crystal & space group & system & method & remark & result & experiment \\
\hline
trigonal RaAs$_2$O$_6$ & P$\bar{3}$1m, No. 162 & - & HISS & doubtful & hole conductivity effective mass (directional harmonic mean) 1.230 m₀ & - \\
B-tantalum pentoxide & - & point defect Mo$_\text{Ta}$, x_Mo = 12.5% & hybrid DFT (HSE06) & doubtful & computed width of the largest electronic gap close to E$_F$ 2.094 eV & undoped Ta2O5 (phase not stated): band gap 3.9 eV \\
trigonal vanadium manganese gallium carbide (V$_3$MnGa$_2$C$_2$) & P3m1, No. 156 & - & DFT (LDA) & doubtful: it includes the strain energy of another functional's geometry & E$_{form}$ -0.48 eV atom⁻¹ & - \\
tetragonal ditantalum silicide & I4/mcm, No. 140 & point defect K$_\text{Ta}$, 1 of 16 replaced & HISS & - & D(E) averaged from about 0.4 eV below to about 0.4 eV above E$_F$ 0.378 states/eV per atom & - \\
monoclinic Hf$_4$ZrC$_2$N$_3$ & C2/m, No. 12 & (100)-oriented surface, 14.0-Å-thick slab & hybrid DFT (HSE06) & doubtful: it includes the strain energy of another functional's geometry & specific surface energy 2.92 J/m^2 & - \\
orpiment (arsenic trisulfide) & - & point defect Sb$_\text{As}$ (site 2 of 2), 1 of 16 replaced & HSE06+D3(BJ) & doubtful: it includes the strain energy of another functional's geometry & energy of substitution -0.20 eV & - \\
monoclinic intermetallic AuIn$_8$Bi$_2$ & C2/m, No. 12 & (001)-oriented surface, 14.5-Å-thick slab & DFT (r2SCAN) & doubtful: it includes the strain energy of another functional's geometry & specific surface energy 0.27 J/m^2 & - \\
orthorhombic ordered In$_{0.125}$Ga$_{0.875}$P$_{0.25}$As$_{0.75}$ & Cmm2, No. 35 & - & DFT (LDA) & - & computed width of the largest electronic gap close to E$_F$ 0.385 eV; computed E$_{LUMO}$ − E$_{HOMO}$ 0.385 eV & - \\